Ge1 N4 Si2 (010) surface (P21/m), 7.4 Å film
functional: GGA-PBEsol
surface energy σ: 2.63 J/m²

Co2 La1 Lu3 Sn5 (Cm)
functional: r2SCAN meta-GGA
density of states within about 0.4 eV of the Fermi energy: 0.531 states/eV per atom
E_mix (ref. Lu4Co2Sn5 and La4Co2Sn5, both C2/m): -3.331 meV/atom

Ir1 Sc1 Y1 (10-10) surface (P-62m), 18.3 Å film
functional: HLE17
density of states within about 0.2 eV of the Fermi energy: 1.173 states/eV per atom

Co3 Pd2 (P-6m2)
functional: HSE06 hybrid DFT
density of states within about 0.4 eV of the Fermi energy: 0.452 states/eV per atom
spin polarization around the Fermi energy: -51.25 %
maximum atom-resolved spin moment: 2.302 μ_B